Calculated properties

| Formula | Space group | Theory | Result |
|---|---|---|---|
| hafnium titanium tin carbide (HfTiSnC) | P-3m1 | r²SCAN | elastic stiffness C11 249 GPa; elastic stiffness C12 52.6 GPa; elastic stiffness C13 108 GPa; elastic stiffness C33 248 GPa; elastic stiffness C44 100 GPa; elastic stiffness C14 -5.9 GPa |
| TiMnFe intermetallic | Imma | r²SCAN | elastic stiffness C44 83.3 GPa; elastic stiffness C55 99.8 GPa; elastic stiffness C66 76.2 GPa |
| calcium manganese silicide (CaMnSi) | P4/nmm | r2SCAN+rVV10 | elastic stiffness C11 134 GPa; elastic stiffness C12 10.6 GPa; elastic stiffness C13 39.3 GPa; elastic stiffness C33 95.2 GPa; elastic stiffness C44 47.8 GPa; elastic stiffness C66 51.8 GPa |
| barium manganese oxide (Ba4Mn3O10) | Cmce | r2SCAN+U | elastic stiffness C44 60.4 GPa; elastic stiffness C55 58.5 GPa; elastic stiffness C66 48.6 GPa |
| 2H-LiTaSe2 | - | r²SCAN | elastic stiffness C11 173 GPa; elastic stiffness C12 43.2 GPa; elastic stiffness C13 36.6 GPa; elastic stiffness C33 115 GPa; elastic stiffness C44 44.6 GPa |
| Ta2MnFe5B2 | P4/mbm | r²SCAN | elastic stiffness C11 391 GPa; elastic stiffness C12 130 GPa; elastic stiffness C13 127 GPa; elastic stiffness C33 273 GPa; elastic stiffness C44 155 GPa; elastic stiffness C66 154 GPa |
| yttrium ruthenium aluminum carbide (YRu2AlC) | Cmcm | r²SCAN | elastic stiffness C44 47.3 GPa; elastic stiffness C55 79.0 GPa; elastic stiffness C66 60.1 GPa |
| manganese(III) hydrogen diphosphate (MnHP2O7) | P21/c | r2SCAN+U | elastic stiffness C11 81.1 GPa; elastic stiffness C12 27.7 GPa; elastic stiffness C13 12.1 GPa; elastic stiffness C22 169 GPa; elastic stiffness C23 13.4 GPa; elastic stiffness C33 48.8 GPa |
| Y3Mg2Ru intermetallic | Cmmm | r²SCAN | elastic stiffness C44 43.3 GPa; elastic stiffness C55 39.6 GPa; elastic stiffness C66 30.3 GPa |
| Hf4 N1 Se5 | C2/m | r²SCAN | elastic stiffness C44 50.6 GPa; elastic stiffness C55 43.2 GPa; elastic stiffness C66 52.4 GPa; elastic stiffness C15 -1.2 GPa; elastic stiffness C25 -6.3 GPa; elastic stiffness C35 -10.3 GPa |
| Ni4Zn intermetallic | I4/m | r²SCAN | elastic stiffness C16 -33.5 GPa |
| barium calcium cadmium arsenide (BaCaCdAs2) | Cmc21 | r2SCAN+rVV10 | elastic stiffness C11 106 GPa; elastic stiffness C12 39.3 GPa; elastic stiffness C13 21.6 GPa; elastic stiffness C22 87.7 GPa; elastic stiffness C23 25.9 GPa; elastic stiffness C33 69.0 GPa |